Computed values

Compound	Space group	Functional	Result
Zr4C3P	Pm-3m	r2SCAN	crystallographic density Dx 6.185 g/cm3; average nearest-neighbor distance ⟨dNN⟩ 2.438 angstrom; lattice parameter a 4.876 angstrom; average distance from C to its 6 nearest neighbors 2.438 angstrom; average distance from P to its 6 nearest neighbors 2.438 angstrom
TiRuAl₆	#123	r2SCAN	crystallographic density Dx 4.349 g/cm3; average nearest-neighbor distance ⟨dNN⟩ 2.697 angstrom; lattice parameter a 3.956 angstrom; lattice constant c 7.582 angstrom; average distance from the Ru site to its 12 nearest neighbors 2.708 angstrom
Al₃B₂NP₄	#160	r2SCAN	crystallographic density Dx 2.709 g/cm3; average nearest-neighbor distance ⟨dNN⟩ 2.013 angstrom; lattice parameter a 3.433 angstrom; lattice constant c 43.33 angstrom; first-shell ⟨d⟩ at the Al site 2.142 angstrom
Nb3N5	Cmcm	r2SCAN	crystallographic density Dx 5.635 g/cm3; average nearest-neighbor distance ⟨dNN⟩ 1.985 angstrom; lattice parameter a 3.863 angstrom; length of lattice vector b 10.31 angstrom; lattice constant c 10.32 angstrom; average distance from Nb to its 6 nearest neighbors 2.092 angstrom